r²SCAN gives TiSi2P4 (R3m) an average volume per atom of 19.9 A^3/atom.
r²SCAN gives the (001) Mn2Co surface (No. 139) a work function of 3.98 eV.
r²SCAN gives Co2Ni2Cu (No. 164) a shear modulus of elasticity of 95 GPa and an E of 248 GPa.
r2SCAN+rVV10 gives LaInSe2 (No. 166) an average volume per atom of 31.2 A^3/atom.
r2SCAN+rVV10 gives Ag2In2Te3Se (No. 5) a density of 5.90 g/cc, a formation energy with respect to competing phases of 6 meV atom⁻¹ and an atomization energy per atom of 3.09 eV/atom.
r²SCAN gives Sc6Zr2WC8 (No. 12) a magnetic moment of 0.00 Bohr magnetons per atom.
r²SCAN predicts that ScZrW2MoC5 (No. 31) has a magnetic moment of 0.00 Bohr magnetons per atom.
r²SCAN predicts that ScAu2In (No. 123) has a density of 11.64 g/cc, a formation energy with respect to competing phases of 85 meV atom⁻¹, an atomization energy per atom of 3.94 eV/atom and a density of states at the Fermi level of 0.38 per eV per atom.
r²SCAN predicts that Hf3ZrN2 (No. 12) has a formation energy per atom of -1.36 eV/atom.
r2SCAN+U gives Cu2Ti5O11 (No. 2) a formation energy per atom of -2.78 eV/atom.
HSE06 gives CdIn2SnN4 (No. 7) a theoretical minimum direct band gap of 0.67 eV and a bandgap calculated with spin–orbit coupling (SOC) of 0.67 eV.
a learned potential, on slabs that it relaxed and DFT didn't gives Na2V6C11 (No. 69) a Wulff-averaged surface energy from slabs optimized by a machine learning interatomic potential without DFT relaxation of 0.46 J m⁻², a Wulff area fraction of the main facet family from slabs relaxed with a machine-learning potential but not with DFT of 84 %, an equilibrium crystal shape (ECS) flatness (slabs relaxed by ML potential, not DFT) of 10.57, an equilibrium morphology elongation (slabs optimised with an ML potential, not with DFT) of 1.01 and a Wulff shape sphericity (MLIP-relaxed slabs, no DFT relaxation) of 0.43.